Computed values

ordered W0.125Mo0.875N [P-6m2, no. 187], +1% uniaxial strain along [0001] / r²SCAN / V/N 10 A^3/atom